Calculated properties

formula, symmetry, case, method, smallest vertical quasi-particle gap at the G₀W₀ level with an r²SCAN reference [eV], "Eg,dir − Eg (G0W0 on r2SCAN) [eV]"
Al₂CdGeN₄, "I-42m, No. 121", start: r²SCAN, G0W0 from r²SCAN, 3.74, 0.04
pentacalcium trialuminate, "Cmc2₁, No. 36", start: r²SCAN, G0W0 from r²SCAN, 7.23, 0.02